Formula	Symmetry	System	Functional	Remark	Result
nickel monophosphide	Pbca	r2SCAN structure, axes a < c < b	LAK	-	ballistic conductance per unit area across the (001) plane 0.239 ×10¹⁵ S/m²; ballistic conductance per unit area across the (100) plane 0.245 ×10¹⁵ S/m²; ballistic conductance per unit area across the (010) plane 0.275 ×10¹⁵ S/m²; ballistic conductance per unit area across the (110) plane 0.257 ×10¹⁵ S/m²; ballistic conductance per unit area across the (101) plane 0.249 ×10¹⁵ S/m²; ballistic conductance per unit area across the (011) plane 0.256 ×10¹⁵ S/m²
amorphous In-Ga-Zn oxide (In:Ga:Zn = 1:2:1)	-	Ga atom (bonded to 5 O; 3.70 Å from the defect) at an O vacancy holding one H (charge -1; as H on metal; the missing O was bonded to 1 Ga and 3 Zn; nearest metals Zn at 1.7 Å, Zn at 1.8 Å, Zn at 2.3 Å, Ga at 2.8 Å and In at 3.5 Å)	HSE06 on r2SCAN geometries	such values missed their lab check; a learned potential made the glass; metals trap two of the electrons, and in HSE06 such forms are almost never as stable as charge +1; the sign means little, as η is near 1	gallium-71 quadrupolar coupling C_Q -9.3 MHz
Ni₂Al₃	P3̄m1	Cuᵢ defect	r2SCAN + defect scattering theory	not checked against measurements	average residual resistivity per at.% over crystal directions, dilute limit 3.32 μΩ cm per at.%; dilute-limit defect resistivity per at.% for current along a 2.93 μΩ cm per at.%; out-of-plane (c-axis) residual resistivity per at.%, dilute limit 4.10 μΩ cm per at.%
amorphous In-Zn oxide (In:Zn = 1:3)	-	O atom (bonded to 1 In and 3 Zn; 3.72 Å from the defect) at interstitial H (charge +1; as a hydroxyl; nearest metals Zn at 2.4 Å, Zn at 2.4 Å, Zn at 2.4 Å, In at 2.5 Å and In at 2.7 Å)	r²SCAN	not checked against measurements; a learned potential made the glass; without the cell's charged background, about 0.2 eV higher per unit of positive charge; with the core hole its sign may differ	initial-state contribution to the O 1s binding energy shift from the average over O atoms in the defect-free film -0.04 eV; initial-state contribution to the O 1s binding energy shift, referenced to the same atom with no defect present 0.10 eV